DFT results

formula & space group & case & functional & magnetic moment per atom [μB/atom] \\
\hline
CoAl & C2/m & - & GGA-PBEsol & 0.2 \\
rutile O$_2$V(100) surface & - & d$_{slab}$ = 11.5 Å & PBEsol+U & 0.3 \\